formula; case; method; remark; result
clean (0001) surface of β-Si3N4; "C atom (bonded to H, O and 2 C; one of 4 alike) of intact adsorbed Ti(OiPr)4, adsorbed at a surface density of 0.67 × 10¹⁴ per cm²"; r²SCAN ΔSCF on r²SCAN+rVV10 geometries; "not checked against measurements; the surface is metastable, as it has a lower form"; "core-level C 1s binding-energy shift (relative to C bonded to H, O and 2 C in gaseous Ti(OiPr)4) 0.67 eV; initial-state part of the C 1s shift (relative to C bonded to H, O and 2 C in gaseous Ti(OiPr)4) 1.73 eV; final-state (screening) part of the C 1s shift (relative to C bonded to H, O and 2 C in gaseous Ti(OiPr)4) -1.06 eV"
amorphous multicomponent oxide with In, Ga and Zn cations in a mole ratio of 3:2:1; "O atom (bonded to 2 Ga and 2 Zn; 2.93 Å from the defect) at interstitial H (charge -1; as H on metal; nearest metals Zn at 1.8 Å, In at 1.8 Å, In at 2.7 Å, Zn at 3.3 Å and Zn at 3.3 Å)"; DFT-r2SCAN; "not checked against measurements; a learned potential made the glass; usually not the lowest form at this charge; without the cell's charged background, about 0.2 eV higher per unit of positive charge; with the core hole its sign may differ"; "initial-state O 1s binding-energy shift (relative to its element's mean in the defect-free film) 0.13 eV; initial-state O 1s binding-energy shift (relative to the same atom without the defect) 0.21 eV"